Simulation summary

compound & space group & theory & computed minimum direct band gap [eV] \\
\hline
Al3N2P & Cmc21 & evGW0@PBEsol & 3.849 \\